crystal	space group	system	theory	calculated band gap Eg [eV]
monoclinic HfTi2MoSi8	Pm	-	r²SCAN	0.0
trigonal Ge2Si	P3m1	under uniaxial strain of +0.75% in the [11-20] direction	HSE06@PBE	0.9